Calculated properties

Au₃P₂ (R3̄m, no. 166) was studied in r²SCAN, where its magnetization M equals 0.0 Bohr magnetons per atom.
CaRu₃B₂ (P6/mmm, no. 191) was studied in r²SCAN (remark: the magnetic order is undecided), where its magnetization M equals 0.3 Bohr magnetons per atom.
Within GGA-PBE, Ba₃Ca₂LaSi₃ (P4/nmm, no. 129) is found to have a magnetization M of 0.1 Bohr magnetons per atom.
InBr₂F (C2/m, no. 12) was studied in r2SCAN+rVV10, where its magnetization M equals 0.0 Bohr magnetons per atom.
Within r²SCAN, PtAlSi (F4̄3m, no. 216) is found to have a magnetization M of 0.0 Bohr magnetons per atom.
V₂Si₂O₉ (Cm, no. 8) was studied in r²SCAN, where its magnetization M equals 0.0 Bohr magnetons per atom.
Ac₂PtAs (P4/mmm, no. 123) was studied in r²SCAN, where its magnetization M equals 0.0 Bohr magnetons per atom.
Within r²SCAN, Y₃Zr₇Pt₆ (P6̄2m, no. 189) is found to have a magnetization M of 0.0 Bohr magnetons per atom.
Within r2SCAN+rVV10, HgBeO₂ (P4₂/mmc, no. 131) is found to have a magnetization M of 0.0 Bohr magnetons per atom.
Pr4H (Pm-3m) was studied in r²SCAN (remark: 4f moments left out), where its magnetization M equals 0.0 Bohr magnetons per atom.
PrGaO₃ (R3̄c, no. 167) was studied in GGA-PBEsol (remark: 4f moments left out), where its magnetization M equals 0.0 Bohr magnetons per atom.
Ba3AgTaO6 (R-3c) was studied in r²SCAN, where its magnetization M equals 0.0 Bohr magnetons per atom.
CaFeIrSi₂ (I4̄m2, no. 119) was studied in r²SCAN, where its magnetization M equals 0.0 Bohr magnetons per atom.
Within r²SCAN, CsZr₂As₃ (P3̄m1, no. 164) is found to have a magnetization M of 0.0 Bohr magnetons per atom.
Within r²SCAN, Bi₂O₂Te (I4/mmm, no. 139) is found to have a magnetization M of 0.0 Bohr magnetons per atom.
Au₃TaTe₄ (P4̄3m, no. 215) was studied in r2SCAN+rVV10, where its magnetization M equals 0.0 Bohr magnetons per atom.
Within HSE06+D3, Be₂TeSe (P4̄m2, no. 115) is found to have a magnetization M of 0.0 Bohr magnetons per atom.
Within r²SCAN, KCuZrS₃ (Cmcm, no. 63) is found to have a magnetization M of 0.0 Bohr magnetons per atom.
Sc₂CCl₂ (R3m, no. 160) was studied in r2SCAN+rVV10, where its magnetization M equals 0.0 Bohr magnetons per atom.
Within r²SCAN, CsVB₂O₆ (Pmn2₁, no. 31) is found to have a magnetization M of 0.0 Bohr magnetons per atom.
Within r²SCAN, cubic In₂Ge₂O₇ is found to have a magnetization M of 0.0 Bohr magnetons per atom.
Within B3LYP, Cs₄GeO₄ (C2/c, no. 15) is found to have a magnetization M of 0.0 Bohr magnetons per atom.
Within r²SCAN, LiY₂CCl₂ (P3̄m1, no. 164) is found to have a magnetization M of 0.0 Bohr magnetons per atom.
SrCeCu₂O₄ (C2/c, no. 15) was studied in r²SCAN, where its magnetization M equals 0.0 Bohr magnetons per atom.